Computed values

compound	space group	case	theory	computed band gap [eV]
SiCl4	I-43m	at 0.5 GPa	QSGW	9.8